Simulation summary

We ran HSE06 on r2SCAN geometries on an O atom (neighbours Ga at 1.84 Å (which has 4 O), Ga at 1.86 Å (4 O), Ga at 1.89 Å (4 O); 3.93 Å from the defect) at an O vacancy holding one H (charge 0; as H on metal; the missing O was bonded to 3 Ga; nearest metals Ga at 1.5 Å, Ga at 2.0 Å, Ga at 3.0 Å, Ga at 3.2 Å and Ga at 3.3 Å) in amorphous Ga2O3 (remark: not checked against measurements; a learned potential made the glass; this form is never the stable one in HSE06) and found that its isotropic ¹⁷O hyperfine coupling is -82.0 MHz, its principal ¹⁷O hyperfine value (smallest in size) is -67.0 MHz, its principal ¹⁷O hyperfine value (middle in size) is -67.0 MHz and its principal ¹⁷O hyperfine value (largest in size) is -110 MHz.